rev-vdW-DF2//r²SCAN+rVV10 predicts that the etch reaction GaF3(s) + 2 THF(g) → GaF3(THF)2(g) of bulk solid phase of GaF3 [R-3c] (remark: only r2SCAN+rVV10 has a lab check's verdict) has an overall energy of reaction per atom etched of 0.23 eV.
RPBE on r²SCAN geometries predicts that Re diffusion via vacancies in copper dialuminide [I4/mcm] (substituting for Al, as a complex with a vacant Al site) (remark: the same calculation in r2SCAN missed its lab check) has a Q at fixed vacancy concentration of 0.96 eV.